When monoclinic CaCH2O3Cl in C2/m, #12 (under biaxial strain of -1.5% in the (001) plane, other dimensions fixed) is calculated with r2SCAN (remark: doubtful), the hole mass (harmonic mean over directions) is 2.762 m_e.